Calculated properties

GGA-PBEsol predicts that AlZnPdRh (P4mm) (+3% uniaxial strain along [110], other dimensions held) (remark: without LO-TO splitting) has a highest zone-center phonon of 316 cm-1.

HSE gives CuSr2O2F2 (I4/mmm) (remark: without LO-TO splitting) a highest zone-center phonon of 467 cm-1.

r²SCAN predicts that Ir4P4TeSe3 (R3) (on the lattice of Ir4As4TeSe3) (remark: without LO-TO splitting) has a highest zone-center phonon of 388 cm-1.

r²SCAN predicts that Hf3N4 (hafnium(IV) nitride) (R-3m) (remark: without LO-TO splitting) has a highest zone-center phonon of 722 cm-1.

SevenNet-l3i5 (machine-learned potential) gives MnCo4Tl2In (Pmmm) (remark: doubtful: it relaxed to a cell whose proportions differ from the given one's by over 8%; without LO-TO splitting) a highest zone-center phonon of 201 cm-1.

r²SCAN predicts that Co3Si (P63/mmc) (-1.2% uniaxial strain along [0001]) (remark: without LO-TO splitting) has a highest zone-center phonon of 391 cm-1.

r²SCAN gives CuAgB2S2Se2 (C2) (+0.8% biaxial strain in the (010) plane) (remark: without LO-TO splitting) a highest zone-center phonon of 641 cm-1.

r²SCAN predicts that Ti2AlN (P63/mmc) (remark: without LO-TO splitting) has a highest zone-center phonon of 600 cm-1.

optB88-vdW predicts that AuCs5O2Se (P4/mmm) (remark: without LO-TO splitting) has a highest zone-center phonon of 553 cm-1.

EAM (force field) gives Cu3Ni2Mg (P6/mmm) (remark: without LO-TO splitting) a highest zone-center phonon of 310 cm-1.

r²SCAN gives Sr2GeO4 (strontium orthogermanate) (P21/c) (remark: without LO-TO splitting) a highest zone-center phonon of 800 cm-1.

r²SCAN gives ZnHgS2 (Pmn21) (-1.5% biaxial strain in the (001) plane) (remark: without LO-TO splitting) a highest zone-center phonon of 332 cm-1.

GGA-PBEsol gives CrNb5 (Cmmm) (remark: without LO-TO splitting) a highest zone-center phonon of 247 cm-1.

PET-OMAD-S (machine-learned potential) gives VCoGe (P63/mmc) (-2.4% biaxial strain in the (0001) plane, other dimensions held) (remark: without LO-TO splitting) a highest zone-center phonon of 340 cm-1.

GGA-PBEsol predicts that Cd3SeTe2 (Pmm2) (remark: without LO-TO splitting) has a highest zone-center phonon of 183 cm-1.

PET-OMat-S (machine-learned potential) predicts that Au2NiIn (I4/mmm) (remark: without LO-TO splitting) has a highest zone-center phonon of 159 cm-1.